Simulation summary

Task: estimate the PBE+D3(BJ) result for Bi2Se [P-3m1] (+2.4% [11-20] uniaxial strain).
Answer: lattice constant a 4.170 Å, lattice constant c 23.89 Å, density 9.029 g/cm³, mean distance to the nearest neighbour 3.019 Å, shortest distance from Se to its first shell of neighbours 2.934 Å and longest distance from Se to its first shell of neighbours 3.244 Å

Q: What does DFT (PBEsol) give for NiCu9 [P-6m2]?
A: The lattice constant a is 2.504 Å, the lattice constant c is 20.70 Å, the density is 9.318 g/cm³, the mean distance to the nearest neighbour is 2.499 Å, the shortest distance from Ni to its first shell of neighbours is 2.489 Å and the longest distance from Ni to its first shell of neighbours is 2.504 Å.

Q: What does DFT (PBEsol) give for HfZrN2 [P-6m2] (-0.8% uniaxial strain along [1-100])?
A: The lattice constant a is 3.125 Å, the lattice constant c is 5.420 Å, the density is 10.73 g/cm³, the mean distance to the nearest neighbour is 2.245 Å, the shortest distance from N to its first shell of neighbours is 2.238 Å and the longest distance from N to its first shell of neighbours is 2.277 Å.

Q: What does DFT (PBEsol) give for Pt3Ag [Cmmm] (-0.5% uniaxial strain along [001])?
A: The lattice constant a is 5.567 Å, the lattice constant b is 8.009 Å, the lattice constant c is 2.733 Å, the density is 18.89 g/cm³, the mean distance to the nearest neighbour is 2.733 Å and the shortest distance from Pt to its first shell of neighbours is 2.733 Å.